First-principles data

A surface Ge atom (bonded to 3 Ge, and to N of the adsorbate; 0.6 Å below the adsorbate-free surface's top heavy atom) beside intact adsorbed pyridine on adsorbate-free Ge(100) with buckled Ge-Ge dimers in a p(2×2) arrangement (0.78 nm⁻² coverage) was studied in r2SCAN on r2SCAN+rVV10 geometries, where its ground-state q$_{Bader}$(Ge) equals 0.29 e and its QTAIM charge of Ge in the presence of the core hole, including the hole's charge equals 0.11 e.
An oxygen divacancy in rutile germanium oxide in P4$_2$/mnm, no. 136 (charge state 0) was studied in r²SCAN (remark: the vacancy's electrons may be shared out unevenly), where its Bader atomic charge at a single Ge site (distance to defect centre: 1.3 Å) equals 1.49 e, its Bader atomic charge at a single Ge site (distance to defect centre: 1.4 Å) equals 1.55 e, its mean QTAIM charge q(O) of 2 atoms 2.3 Å from the centre of the defect equals -1.27 e, its mean QTAIM charge q(O) of 2 atoms 2.4 Å from the centre of the defect equals -1.29 e, its Bader atomic charge at a single Ge site (distance to defect centre: 3.1 Å) equals 2.17 e and its Bader atomic charge at a single O site (distance to defect centre: 3.1 Å) equals -1.28 e.
Within r2SCAN on r2SCAN+rVV10 geometries, a surface Ge atom (bonded to Si and 3 Ge; 2.7 Å below the surface's top heavy atom; one of 3 alike) of Si$_{0.5}$Ge$_{0.5}$(100) passivated with OH on the Si end and H on the Ge end of every dimer, switching sides from one dimer to the next in the row (remark: one random arrangement of the alloy) is found to have a ground-state q$_{Bader}$(Ge) of -0.15 e and a QTAIM charge of Ge in the presence of the core hole, including the hole's charge of -0.61 e.